Simulation summary

r²SCAN+rVV10 gives a surface O atom (bonded to 3 Al; 3.2 Å below the adsorbate-free surface's top heavy atom) beside reacted EtOH (split into C2H5O (on Al) and H (on O)) on clean amorphous Al2O3 (coverage 0.90 per nm²) (remark: one small patch, and a learned potential made the glass; other products may be lower) a distance from O to its nearest bonded Al neighbour of 1.80 Å and a largest bonded O–Al distance of 1.96 Å.